First-principles data

When NiGe4 in I4/mmm, tetragonal is calculated with DFT-r2SCAN, the ε_2 at 3 eV excluding the intraband (Drude) term is 19 and the ε_2 at 5 eV excluding the intraband (Drude) term is 7.5.
When La2Au4Al3Si in P-4m2 is calculated with DFT-r2SCAN, the Al 3p electron count per atom (filled states) is 2.3, the occupied Al 3p band center relative to the Fermi level is -3.06 eV, the Si 3p electron count per atom (filled states) is 2.9 and the occupied Si 3p band center relative to the Fermi level is -3.73 eV.
When Sc6AsTe3S2 in C2/m, monoclinic is calculated with DFT-r2SCAN, the formation energy is -1.6 eV/atom.
We ran r²SCAN+U+rVV10 on Cu2KCs2Br6 in C2/m, monoclinic and found that its Cu magnetic moment is 0.25 Bohr magnetons.